W on Se's site in free-standing monolayer WSe2 (2H) under 2% biaxial tension | HSE06 hybrid DFT | preferred charge state when the Fermi level lies at the middle of the band gap 0.00 e | upper limit of the stable charge-state range 1 e | most negative stable charge state -1 e